Computed values

HSE06 predicts that the (0 1 0) surface plane of orthorhombic VBiCa2O6 [Cmc2_1] (outermost layer a half layer of O, subsurface VO, from the bulk band edges) has an E_vac − E_VBM of 7.39 eV.